DFT results

crystal  symmetry  case  method  remark  result
ScVTa2O8  Imm2  -  GGA-PBEsol  -  density ρ 7.112 g/cm³; average distance from each atom to its closest neighbor 1.975 Å; unit cell dimension a 6.642 Å; length of lattice vector b 6.698 Å; unit cell dimension c 6.149 Å; average distance between V and its 6 nearest neighbours 2.015 Å
monoclinic GeSi2  C2/m, No. 12  (110) surface, 11.1 Å film, hydrogen-capped  GGA-PBE  -  ionization potential (IP) 4.8 eV
GeSi9  I-4  As substituting for Ge, 1 in 4  GGA-PBEsol  -  unit cell dimension a 8.634 Å; unit cell dimension c 5.451 Å; average of the 4 shortest interatomic distances from the doping site 2.433 Å; change in average atomic volume -0.288 %
rhombohedral B2NP  R3m, No. 160  (11-20) surface, 4.3 Å film  GGA-PBEsol  -  average distance from each atom to its closest neighbor 1.610 Å; slab thickness between the outermost nuclei 3.603 Å; separation of the closest pair of atoms 1.443 Å
tetragonal Fe3Ni2  I4/mmm, No. 139  -  r²SCAN  -  calculated VBM–CBM gap 0.0 eV
rutile GeO2  -  (001) surface, 7.2 Å film  LDA  -  E_vac − E_CBM 6.8 eV
monoclinic NbO4Y  P21, No. 4  (100) surface, 5.2 Å film  GGA-PBE  -  E_vac − E_CBM 3.9 eV
Pb2SnSe3  P-3m1  In substituting for Sn, 1 in 4  GGA-PBE  -  calculated E_gap (HOMO-LUMO) 0.000 eV
monoclinic CdHg3Mg2S6  Cm, No. 8  -  GGA-PBEsol  -  electron effective mass 0.08 m_0
Ta2C  Fd-3m  (001) surface, 8.8 Å film  GGA-PBE  -  average distance from each atom to its closest neighbor 2.157 Å; slab thickness between the outermost nuclei 6.878 Å; separation of the closest pair of atoms 2.129 Å
monoclinic Hf2S6Zr  C2/m, No. 12  free-standing 2D crystal, 1 layer  PBE+D3(BJ)  -  cleavage energy 0.4 J/m²
CsCl-type RuSi  Pm-3m  (110) surface, 10.2 Å film  optB88-vdW  doubtful: it includes the strain energy of another functional's geometry  surface energy per unit area 1.6 J/m²